Computed values

| Crystal | System | Theory | Si-O Wiberg bond order (bond to the leaving group) | Intrinsic atomic orbital charge on the central Si [e] | Intrinsic atomic orbital charge on the leaving O [e] | Si-F Wiberg bond order (new bond) |
|---|---|---|---|---|---|---|
| first intermediate in the aqueous cleavage of the Si-O bond of Si(OH)3-OB(OH)2 (a cluster model of borosilicate glass) by two HF | 3 further explicit waters, etchant at 1 mol/L, its parts already together, associative path; at this point: adduct | ωB97M-V/SMD//B3LYP-D4 | 0.50 | 1.93 | -0.84 | 0.49 |